Calculations on ordered K0.5Na0.5NbO3 [Amm2, #38] with DFT-PBEsol yield a mean atomic volume of 13 Å^3/atom.
Calculations on FeMn3Ni3 [R3m, #160] with DFT (r2SCAN) (remark: doubtful: it includes the strain energy of another functional's geometry) yield an E_form of 0.4 eV per atom.
With DFT-PBEsol, we obtain for Ti4FeAl2O [P-3m1, #164] an E_form of -0.9 eV per atom.
With DFT (LDA), we obtain for WAs2 [C2/m, #12] an average DOS within approximately ±0.2 eV of the Fermi level of 0.399 states/eV per atom.
With DFT (r2SCAN), we obtain for ordered Ni2Sn0.5Si0.5O4 [F-43m, #216] (uudd state) a net magnetization of 0.0 μB per atom.
Calculations on BiAlBr6 [R-3, #148] with DFT-PBEsol yield an E_form of -1.0 eV per atom.
Calculations on Sc4CSeS2 [Cmme, #67] with hybrid DFT (HSE06) yield a calculated band gap of 0.0 eV.
Calculations on In3Ag2Co2Sb3 [P3m1] (-3.6% uniaxial strain along [1-100]) with DFT-PBEsol (remark: doubtful) yield an elastic strain energy of 4.663 meV atom⁻¹.
With MACE-MPA-0 (machine-learned potential), we obtain for Zr2FeAl3 [P6_3/mmc, #194] (remark: not the ground state; without LO-TO splitting) an ω_max(Γ) of 349 cm-1.
With PBEsol+SOC, we obtain for Ni5Al6 [Immm, #71] an average DOS within approximately ±0.4 eV of the Fermi level of 0.402 states/eV per atom.
Calculations on wurtzite-stannite Cu2ZnGeS4 with PET-OMAD-S (machine-learned potential) yield an E_form of -0.5 eV per atom.
With DFT-PBEsol, we obtain for TiTaMn4 [F-43m, #216] a mean atomic volume of 13 Å^3/atom.
With SevenNet-0 (machine-learned potential), we obtain for Ni2CuSn [Amm2, #38] a Voigt–Reuss–Hill shear modulus of 34.95 GPa, an E_VRH of 97.41 GPa, a Voigt-Reuss-Hill Poisson ratio ν_VRH of 0.394, an aggregate compressional wave velocity VP of 4.619 km s⁻¹, an isotropic aggregate VS of 1.936 km s⁻¹ and a Debye temperature from elastic constants of 274.9 K.
With DFT-PBEsol, we obtain for KBa2BiO5 [Immm] a CBM effective mass of 0.72 m₀.
With SCAN+rVV10, we obtain for Fe5Ge [Cmmm] (remark: doubtful: it includes the strain energy of another functional's geometry) an E_form of -0.1 eV per atom.
With DFT-PBEsol, we obtain for AuSbAs [P2_13, #198] (lattice parameters set to AuBiAs values) a Voigt-Reuss-Hill Poisson ratio ν_VRH of 0.340, an aggregate compressional wave velocity VP of 3.388 km s⁻¹, an isotropic aggregate VS of 1.669 km s⁻¹ and a Debye temperature from elastic constants of 194.9 K.